{"formula": "Mg3ScPt12", "sg": "P4/mmm", "case": "neutral Pt vacancy (site 2 of 5), 32-atom cell", "xc": "DFT-HSE06", "mean density of states in a window of roughly ±0.4 eV centred on E_F [states/eV per atom]": 0.610}
{"formula": "GaPdRuZr", "sg": "I-4m2, No. 119", "xc": "DFT-r2SCAN", "a [Å]": 4.240, "c-axis length [Å]": 7.041, "density [g/cm3]": 9.667, "average distance from each atom to its closest neighbor [Å]": 2.755, "shortest interatomic distance d_min [Å]": 2.755}
{"formula": "MnAs2F12", "case": "neutral F vacancy (V_F) (site 5 of 6) in a sheet, 45-atom cell", "xc": "DFT-HSE06", "computed largest eigenvalue gap in the neighborhood of the Fermi level [eV]": 2.917, "computed gap between the highest occupied and lowest unoccupied levels [eV]": 0.274, "net spin magnetisation per cell [Bohr magnetons]": 14, "maximum spin magnetic moment on a single atom [Bohr magnetons]": 4.425}
{"formula": "ZnRu3Si2(101) slab", "sg": "P4/mmm, No. 123", "case": "11.1 Å film", "xc": "DFT-r2SCAN", "WF [eV]": 4.39}
{"formula": "L12 FeNi3", "sg": "Pm-3m, No. 221", "case": "Rh incorporated on the Ni sublattice (Rh_Ni), 1 in 24", "xc": "DFT-PBEsol", "remark": "doubtful", "net spin magnetisation per cell [Bohr magnetons]": 37.28}
{"formula": "WPt6Cu", "sg": "P4/mmm", "case": "Ag substituting for Cu, 1 in 4", "xc": "HSEsol", "mean density of states in a window of roughly ±0.4 eV centred on E_F [states/eV per atom]": 0.460}
{"formula": "Al2Nb3C", "sg": "P4132, No. 213", "xc": "PET-OMAD-S (machine-learned potential)", "E_f [eV/atom]": -0.50}
{"formula": "ZnO", "sg": "P3m1, No. 156", "case": "Al incorporated on the Zn sublattice (Al_Zn) (site 4 of 5), 1 in 15", "xc": "DFT-PBEsol", "substitution energy [eV]": -2.81}